{"formula": "BaMgZnBi2", "sg": "P3m1", "xc": "r2SCAN+rVV10", "reflectance (λ = 450 nm) [%]": 47, "reflectance (λ = 550 nm) [%]": 43, "reflectance (λ = 633 nm) [%]": 44, "reflectance (λ = 650 nm) [%]": 44}
{"formula": "MnIrPt6", "sg": "C2/m", "xc": "DFT-r2SCAN", "average Bader charge of Mn [e]": 1.11, "average Bader charge of Ir [e]": 0.16, "average Bader charge of Pt [e]": -0.21}
{"formula": "CrMnFe", "sg": "I4mm", "xc": "DFT-r2SCAN", "resistivity × MFP, worst axis [×10⁻¹⁶ Ω m²]": 33.4, "charge-current spin polarization Pj [%]": 25}
{"formula": "Mn2GaB2", "sg": "Cmmm", "xc": "DFT-r2SCAN", "N_3d(EF) of Mn in states/(eV·Mn atom)": 0.51, "N_4s(EF) of Ga in states/(eV·Ga atom)": 0.015, "N_4p(EF) of Ga in states/(eV·Ga atom)": 0.16, "N_2p(EF) of B in states/(eV·B atom)": 0.10}
{"formula": "Ni2Te3Se", "sg": "C2/m", "xc": "r2SCAN+rVV10", "heat of formation [eV/atom]": -0.26}
{"formula": "AlTa4Te6Se2", "sg": "Imm2", "xc": "r2SCAN+rVV10", "effective mass of holes in the b direction [m₀]": 1.8, "hole effective mass along the c axis [m₀]": 4.6, "effective mass of holes in the a direction [m₀]": 12}
{"formula": "Hg3MnO2F6", "sg": "P-3m1", "xc": "r2SCAN+U+rVV10", "largest spin magnetic moment in an atom-centered sphere [μ_B]": 2.52}
{"formula": "TlPbRhF6", "sg": "P-31c", "xc": "DFT-r2SCAN", "heat of formation [eV/atom]": -2.07}